Simulation summary

HfAs2O7 (P21/c, No. 14), arsenic self-interstitial by HSE06 (remark: further charges may be stable) → transition level above valence band (+3/+2) 2.24 eV, transition level below conduction band (+3/+2) 4.00 eV, transition level above valence band (+2/+1) 3.34 eV, transition level below conduction band (+2/+1) 2.91 eV, transition level above valence band (+1/-1) 3.92 eV, transition level below conduction band (+1/-1) 2.33 eV
NbCrP (Pnma, No. 62), neutral vacancy on the phosphorus sublattice, phosphorus chemical potential at its upper limit by r2SCAN → unrelaxed formation energy 5.00 eV, change of net moment -4.5 μB
baddeleyite (ZrO2), carbon-on-oxygen substitution neighboring a tantalum-on-zirconium substitution by HSE06 (remark: the host may rearrange around C_O–Ta_Zr(+7); C_O–Ta_Zr(+7) may not be converged) → net spin moment (charge +7) 0 μB
calcite-type MgCO3, fluorine-on-oxygen substitution, defect formation energy minimized over growth conditions by r²SCAN with HSE06 band edges → formation energy with Fermi level in mid gap 2.52 eV
BaRu4Sb12 (Im-3), (211) surface, ending in Sb over Sb and BaRu2 by r2SCAN → work function 4.01 eV
InGa3O6 (Cm, No. 8), chlorine-on-oxygen substitution, 2a position with (x, y, z) = (0.31, 0, 0.41) by r²SCAN with HSE06 band edges (remark: The perfect crystal gains by a distortion that a defect or a carrier set off in another calculation, so it is probably unstable at 0 K, and these numbers are for the undistorted form) → transition level above valence band (+1/0) 3.33 eV, transition level below conduction band (+1/0) 0.02 eV
NbO2 (I41/a), (100) surface, ending in 2 O over Nb, from the bulk band edges by HSE06 → ionization potential 5.69 eV
HfSe3 (P21/m), Se vacancy, site 2e at 0.61 0.25 0.83, in the growth that favours it most by r²SCAN+rVV10 with HSE06 band edges → formation energy with Fermi level in mid gap 0.63 eV